Computed values

Task: estimate the rev-vdW-DF2 result for a bilayer of ZrSSe (S-Zr-Se from the bottom) on GaSe sliding from AbbA BaC to AbbA CbA stacking (stacking written from the bottom layer up, anion sites capitalized, lattice mismatch fully accommodated by strain) (remark: not checked against measurements; sensitive to the choice of valence shells).
Answer: interlayer binding energy (in AbbA CbA stacking) 17.61 meV/Å², barrier to slide out of AbbA CbA stacking 23.49 meV per unit cell, sliding barrier per area (out of AbbA CbA stacking) 1.931 meV/Å², sliding energy barrier from AbbA BaC stacking 6.69 meV per unit cell and peak interlayer shear stress (out of AbbA CbA stacking) 385 MPa

Q: What does HISS + one-dimensional multiphonon theory with HSE06 coupling give for a vacancy of Si next to interstitial O in zinc-blende SiGe in F-43m (an ordered alloy, net spin 1 μB at charge -1 and 0 μB at charge -2) (remark: the same atoms are lower as another defect; such values missed their lab check badly, and real capture can be far faster)?
A: The direct nonradiative multiphonon electron capture cross section at T = 300 K, initial charge state -1 is 2.1e-16 cm².

Task: estimate the r²SCAN+rVV10 result for the ligand transfer F* + HBr → Br* + HF, which hands Br to a top Hf atom (originally bonded to 5 F and 3 O) on fluorine-terminated m-HfO₂(1̄11) with a F surface density of 18.3 nm⁻² (1.31 nm² surface cell) (remark: this method missed its lab check on barriers; a higher saddle may lie on the way; a lower path may exist; a surface atom is also pulled from its site; other bonds change too; the product has a lower form; the saddle covers only part of the step; the starting site has a lower form; the surface is metastable, as it has a lower form).
Answer: largest cumulative energy rise from any state to a later one on the reaction and desorption pathway 1.51 eV

Q: What does r²SCAN+rVV10 give for the etch step *OH + *OH → *O + H2O(g) (H2O forming from OH and a neighbouring OH; once the site has reacted with 2 HBr) on clean IrO₂(110) surface (1.20 nm² surface cell) (remark: not checked against measurements; a better way to the gas may need less; a structure isn't fully relaxed)?
A: The product desorption energy is 2.31 eV.

Task: estimate the r²SCAN+rVV10 result for the reaction La* + 3 Cl* + NH3(g) → La vacancy + LaCl2(NH2)(g) + HCl(g) at a top La atom (originally bonded to 8 Cl) on (101̄0) LaCl₃ (1.96 nm² surface cell) (remark: this method missed its lab check on which materials etch).
Answer: ΔE_rxn per atom removed (overall reaction) 6.31 eV

Task: estimate the rev-vdW-DF2 result for the reaction N2H4* → NH2NH* + H* on Mo(110) precovered with 2.3 acac per nm² (1.75 nm² cell, acac: acetylacetonate) (remark: this method missed its lab check on clean surfaces' barriers; the layer has a lower arrangement that the search missed; any barrier to entering the layer is left out).
Answer: Ea,app (from the gas-phase reactant) -0.79 eV

Task: estimate the GGA-PBEsol result for ZrO₂:(Ca,W) in the polar Pca2₁ phase, on 3.12% and 3.12% of cation sites respectively (stress-free cell, one SQS of composition Zr₃₀CaWO₆₄, uniform +P to -P reversal, polar ↔ spacer layers) (remark: the same calculation in r2SCAN+rVV10 missed its lab check; real films switch at far lower fields).
Answer: intrinsic coercive field from the maximum slope of the switching path, forward 9.1 MV/cm and intrinsic switching field from the maximum slope of the energy path, backward 8.5 MV/cm

Task: estimate the LDA result for wurtzite GaN doped with 33.3% Gd on the cation sites (Ga₃₂Gd₁₆N₄₈ SQS (one configuration), (0001) film strained biaxially by +1%, homogeneous +P to -P or reverse switching through the layered hexagonal structure) (remark: not checked against measurements).
Answer: polarization switching barrier 309.6 meV per formula unit and energy difference between the reversed and initial states at fixed dopant positions 0.2 meV per formula unit

Q: What does one-shot HSE06 on r²SCAN+rVV10 orbitals and geometries give for a free-standing (112) film of 8 cation layers cut from tetragonal (P42/nmc) ZrO2 (indexed on a 3.6 × 3.6 × 5.2 Å cell, with 1 HCl taken up on each face per 37 Å² cell) (remark: not checked against measurements; the bare film is only metastable; it may have no barrier to the lower form; only metastable)?
A: The total-energy change on adsorption per HCl added to the pristine slab (negative if stabilizing) is -2.428 eV.

Q: What does TASK give for Zn on Al's site near the interface of amorphous Al2O3 on amorphous In3GaZn2O8 (0.7 Å into the amorphous Al2O3 from interface 2, at a site bonded to 5 O) (remark: one site in one model; one charge is only metastable; the glass itself may hold the carrier; the same calculation in HSE06 missed its lab check)?
A: The Et − Ev (0/-1), a-In₃GaZn₂O₈ is -0.31 eV.

Task: estimate the RPBE//rev-vdW-DF2 result for H transfer from adsorbed CH₃CHCH₂ to the Si/Ti-terminated C54-TiSi₂(131) surface (unit cell with a < b < c) to give CH₃CHCH* and H* (remark: not checked against measurements).
Answer: reaction energy with each species adsorbed separately 0.21 eV

Q: What does GGA-PBEsol give for an ordered substitutional alloy with Te occupying 1/8 of the As sites in GaAs in F4̄3m, #216 (neutral Ga₈As₇Te supercell, space group F4̄3m)?
A: The mean lattice parameter ⟨a⟩ (host-cell basis) is 5.756 angstrom.

Task: estimate the r²SCAN + Landauer transport result for Mg at the Σ3(111)[11̄0] coherent twin boundary in fcc Rh (substitutional at Rh site, 5.33 solute atoms/nm²) (remark: this method missed its lab check on pure metals' clean boundaries; may not be converged).
Answer: additional specific resistance due to the solute 0.362 fΩ m², areal resistance 0.436 fΩ m², mean reflection coefficient for electrons 49.1 % and Landauer conductance per unit area 1.127 ×10¹⁵ S/m²

Task: estimate the harmonic transition-state theory on optB88-vdW//rev-vdW-DF2 result for the step Al(C₂H₅)Cl* → AlCl* + C₂H₅* on the (001) surface of η2-CuAl (b < c < a) with Al/Cu termination (remark: the same calculation in rev-vdW-DF2 missed its lab check on barriers).
Answer: decadic logarithm of the forward rate coefficient in s⁻¹ at 200 °C 6.3, decadic logarithm of the forward rate coefficient in s⁻¹ at 300 °C 7.4, decadic logarithm of the forward rate coefficient in s⁻¹ at 400 °C 8.1 and log10 of the reverse rate constant in s⁻¹ at 300 °C, per site at unit coverages 7.3

Task: estimate the r²SCAN result for Si-site Be impurity at the 30-degree Shockley partial dislocation in Si in Fd3̄m, #227 (Burgers vector 1/6⟨112⟩, line along ⟨110⟩, glide plane (111), core structure: glide set, with its core atoms paired along the line, one defect per 15.4 Å of line) (remark: this method missed its lab check).
Answer: segregation energy to the dislocation with EF at VBM + 0.14 eV, sign chosen so that positive means attraction 0.70 eV and segregation energy to the dislocation with EF at VBM + 0.73 eV, sign chosen so that positive means attraction 0.20 eV

Q: What does ωB97X-D3(BJ) give for the transition state of the gas-phase ligand exchange WH2(O)F2 + BH3 → WH3(O)F + BH2F (singlet path, step 2 of 2)?
A: The imaginary frequency magnitude is 43 1/cm, the length of the extra tungsten-boron bond connecting the two reaction partners is 2.47 angstrom, the MBO(W–B) for the additional bond between reactants 1 and 2 is 0.29 and the Hirshfeld fragment charge (first reactant) is 0.06 e.

Task: estimate the HSE result for the Mo(Al) defect in corundum (Al₂O₃) (charge +2, spin 1/2, about C1 symmetry, nucleus: Al with 6 O at 1.80 to 2.06 Å, 2.89 Å from the atom with the most spin) (remark: the isotropic part lacks core polarization).
Answer: ²⁷Al Fermi contact coupling A_iso 20.0 MHz and b(²⁷Al) = (A∥ − A_iso)/2 1.30 MHz

Q: What does LAK on r²SCAN geometries give for AlSb:Te (F-43m, N_Te = 2.7×10²⁰ cm⁻³, 1.56% of Sb sites) (periodically repeated neutral impurity, at the pure host's r2SCAN+rVV10 lattice constants, SOC not included) (remark: the same calculation in HSE06 missed its lab check)?
A: The EF − EV is 1.746 eV, the electron optical mass is 0.387 m_0 and the unscreened free-carrier plasma energy is 0.977 eV.

Task: estimate the rev-vdW-DF2//r²SCAN+rVV10 result for the ligand transfer F* + SiCl4 → Cl* + SiFCl3, which hands Cl to a top Mg atom (originally bonded to 5 F) on (110) MgF₂ (1.58 nm² surface cell) (remark: r2SCAN+rVV10 missed its lab check on barriers).
Answer: activation energy Ea, referenced to the adsorbed state 0.68 eV, saddle-point energy relative to the separated reactants 0.11 eV and reverse activation barrier relative to the adsorbed products 0.25 eV

Q: What does r²SCAN+rVV10 give for Al/P co-doped orthorhombic Pbcn HfO₂ with 9.38% Al and 9.38% P on the cation sites (zero external stress, random alloy modelled by one Hf₂₆Al₃P₃O₆₄ SQS)?
A: The average effective coordination number of O is 2.6 and the average bond length lav of O is 1.985 angstrom.

Task: estimate the r²SCAN-D4/SMD//B3LYP-D4 result for the attack of HCl(aq) that breaks the Si–N bond of Si(NH₂)₃-N(SiH₃)₂ (a cluster representing silicon nitride) (3 additional explicit water molecules, 1 M preassociated etchant, direct pathway without adduct formation) (remark: this method missed its lab check; another of the molecules may react from a side branch more easily; ωB97M-V's Si-N barriers are far below those from measured etch rates).
Answer: ΔG‡(25 °C, largest rise from reactants or any earlier minimum) 89.2 kJ/mol and log10 of the pseudo-first-order Eyring rate constant per bond in s⁻¹ at 25 °C and 1 mol/L preassociated etchant -2.8

Q: What does r²SCAN give for a Ga atom (bonded to 5 O at 1.85 to 1.97 Å) in a-InGaZnO (In:Ga:Zn = 1:4:1) (quenched, defect-free, sample ID 8) (remark: such values missed their lab check; a learned potential made the glass)?
A: The nuclear quadrupole coupling constant C_Q of ⁷¹Ga is 19.7 MHz and the quadrupole asymmetry parameter η is 0.03.

Q: What does ωB97M-V/SMD//B3LYP-D4 give for the SiF-Si bond at a vertex of a ten-atom silicon cage with H caps, as on Si(111), under aqueous H₂O₂/HCl oxidation (3 additional explicit water molecules, 1 M preassociated etchant, stepwise oxidation) (remark: this method missed its lab check)?
A: The reactant complex (RC) electronic energy relative to infinitely separated reactants is -27.1 kJ/mol, the TS1 electronic energy relative to infinitely separated reactants (Si-O bond forming, H transferring) is 30.2 kJ/mol, the E_elec rel. to isolated reactants (INT, adduct) is 29.2 kJ/mol, the ΔE(TS2) relative to separated reactants, Si-O formation with Si-Si and O-O cleavage and H transfer is 47.1 kJ/mol and the electronic energy of the product complex relative to the isolated reactants is -534.9 kJ/mol.

Q: What does r²SCAN give for the Na(Nb) defect in Nb₂N in P3̄1m, #162 (remark: not checked against measurements)?
A: The heat of solution of sodium (references: bulk Na and bulk Nb) is 2.50 eV.